Simulation summary

* non-crystalline HfO<sub>2</sub> with 6.7 surface OH groups per square nanometer, reaction O-H* + Ge2H6 → O-GeH3* + GeH4, 1.19 nm² slab cell, gas phase at 10 Pa: transition-state theory on ωB97M-V//r²SCAN+rVV10 (remark: r2SCAN+rVV10 missed its lab check on sticking probabilities; a higher saddle may lie on the way; an approximate top, which may be no true saddle; one patch of a glass that a learned potential made) log10 of the net rate per site in s⁻¹ at 150 °C, for this reaction in the absence of competing ones -5.9, log10 of the net rate per site in s⁻¹ at 250 °C, for this reaction in the absence of competing ones -4.9, log10 of the net rate per site in s⁻¹ at 350 °C, for this reaction in the absence of competing ones -4.2, log10 of the net rate per site in s⁻¹ at 450 °C, for this reaction in the absence of competing ones -3.6
* clean (0001) facet of Ru, reaction [C2F3O2]* + HfCl4 → Cl* + [C2F3O2]HfCl3* at a full inhibitor layer of CF3COOH (bound by CF3COOH → C2O2F3* + ½ H2; 6.3 per nm²), 1.57 nm² surface unit cell: optB88-vdW//r²SCAN+rVV10 (remark: not checked against measurements; from a constrained structure, not a true saddle; the top may be a constrained point on the way into the layer) transition-state energy relative to the separated reactants 1.91 eV
* bare TiN(100), reaction Cu(dmap)2 → C10H23CuN2O2* + H* (by C-H scission, with the H going to the surface's N; Cu(dmap)2 = bis(1-dimethylamino-2-propoxo)copper), 1.78 nm² cell: r²SCAN+rVV10 (remark: not checked against measurements) ΔE<sub>r</sub> for forming the adsorbed products from the non-interacting reactants -3.10 eV
* non-crystalline SiO<sub>2</sub> with 4.1 surface OH groups per square nanometer, H2 adsorbed on a full inhibitor layer of CF3COOH (bound by CF3COOH + OH* → C2O2F3* + H2O; 3.4 per nm²), 1.45 nm² surface unit cell: transition-state theory on HSE06-D3(BJ)//r²SCAN+rVV10 (remark: r2SCAN+rVV10 missed its lab check on layers' densities and losses; one patch of a glass that a learned potential made; the slab has a lower form) Arrhenius activation energy E<sub>a</sub>,des for desorption of the intact molecule, T = 250 °C 0.02 eV, log10 of the rate constant for non-dissociative desorption in s⁻¹ at 150 °C 12.4, log10 of the rate constant for non-dissociative desorption in s⁻¹ at 250 °C 12.5, log10 of the rate constant for non-dissociative desorption in s⁻¹ at 350 °C 12.5, log10 of the rate constant for non-dissociative desorption in s⁻¹ at 450 °C 12.5